Calculated properties

| crystal | symmetry | system | functional | result |
|---|---|---|---|---|
| GeHf₅N₈ | Pm, No. 6 | - | mBJ | calculated band gap 2.33 eV |
| Ti₄Ir₇Co | C2/m, No. 12 | at 2.5 gigapascals | MACE-MPA-0 (machine-learned potential) | volume 15.3 Å³ per atom |